First-principles data

Ba4Cu2S5O (space group C2/m) | SevenNet-0 (machine-learned potential) | formation energy per atom -1.5 eV atom⁻¹
Co2O3 (space group Ia-3), using the Mn2O3 cell parameters | r2SCAN meta-GGA | net spin moment 0.6 μB per atom